Calculated properties

Calculations on the B-N pair (B_Al–N_i) in wurtzite aluminium nitride (P6_3mc, no. 186) (charge 0, spin 1/2, about Cs symmetry, nucleus: N with 1 B at 1.64 Å and 3 Al at 1.91 to 1.95 Å, 2.59 Å from the atom with the most spin, mean of 2 alike) with DD-PBE0 on HSE06 geometries yield an a_iso(¹⁴N) of 6.78 MHz, a dipolar hyperfine coupling T of ¹⁴N (A∥ = A_iso + 2T) of 1.40 MHz, a ¹⁴N nuclear quadrupole coupling constant of 1.46 MHz and a ∫(ρ↑ − ρ↓) dV over the atom's Voronoi cell of 0.025 electrons.
Calculations on a Cu-on-B substitution in cubic BN (F-43m, no. 216) (charge -1, spin 1/2, about Cs symmetry, nucleus: N with 3 B at 1.49 to 1.51 Å and 1 Cu at 1.82 Å, 1.82 Å from the atom with the most spin) with HSE yield an a_iso(¹⁴N) of 4.61 MHz, a dipolar hyperfine coupling T of ¹⁴N (A∥ = A_iso + 2T) of 3.97 MHz, a ¹⁴N nuclear quadrupole coupling constant of -1.97 MHz, a ηQ of 0.05, a ∫(ρ↑ − ρ↓) dV over the atom's Voronoi cell of 0.058 electrons and a s-projected spin magnetization within the atom's PAW sphere of 0.002 electrons.
With r2SCAN on HSE06 geometries, we obtain for Ca on Ga's site next to interstitial F in wurtzite GaN (P63mc) (charge -1, spin 1/2, about C1 symmetry, nucleus: N with 4 Ga at 1.94 to 1.96 Å, 2.72 Å from the atom with the most spin) (remark: in a test radical the isotropic part was over 25% off the all-electron value) an a_iso(¹⁴N) of 15.1 MHz and a dipolar hyperfine coupling T of ¹⁴N (A∥ = A_iso + 2T) of 5.65 MHz.